Calculated properties

interstitial H in amorphous Ga-Zn oxide (Ga:Zn = 5:1), 174-atom sample no. 8, Fermi level at the conduction band minimum, against ½H2 by HISS (remark: a learned potential made the glass; not checked against measurements) → formation energy at the most stable site (charge +1) 0.15 eV, formation energy at the most stable site (charge -1, counting only the hydride at -1) -0.07 eV, formation energy at the most stable site (charge -1, as a hydroxyl beside two trapped electrons) -0.13 eV
O-site vacancy in 1:2 In:Ga amorphous oxide (cation atomic ratio), N = 180 atoms, sample 4, EF − E_CBM = 0, with respect to ½O2 by HSE06 hybrid DFT (remark: a learned potential made the glass; not checked against measurements; corrected for the glass's own relaxation) → formation energy at the most stable site (charge +2) 2.45 eV
hydrogen interstitial defect in a-In-Zn-O, In/Zn = 1/5, N = 150 atoms, sample 4, EF − E_CBM = 0, with respect to ½H2 by r2SCAN meta-GGA (remark: a learned potential made the glass; not checked against measurements; the trap may ionise in a larger cell; includes a lasting rearrangement of the glass) → formation energy at the most stable site (charge -1, as a hydroxyl beside two trapped electrons) 0.63 eV
an O vacancy in amorphous In-Ga-Zn oxide (In:Ga:Zn = 1:1:4), 156-atom sample no. 6, Fermi level at the conduction band minimum, against ½O2 by HISS (remark: a learned potential made the glass; not checked against measurements) → formation energy at the most stable site (charge +2) 2.90 eV, formation energy at the most stable site (charge 0) 3.11 eV